Computed values

- Tc3Si2Te6 (space group P-31c), on the lattice of Mn3Si2Te6: DFT (r2SCAN) (remark: doubtful: a missing or small moment may come from starting with too little spin, or none) ⟨d<sub>NN</sub>⟩ (Tc site, 6-fold coordination) 2.852 Å